DFT results

Within rev-vdW-DF2, the reaction MoI4* → MoI3* + I* on Si-terminated Mo3Si(110) precovered with 7.4 CH3 per nm² (1.35 nm² cell) (remark: this method missed its lab check on clean surfaces' barriers; the layer has a lower arrangement that the search missed; the layer rearranges into a higher form than its reference, and a lower one may exist; any barrier to entering the layer is left out; only an estimate, as no saddle converged) is found to have a saddle-point energy with respect to the gaseous reactant of 0.09 eV.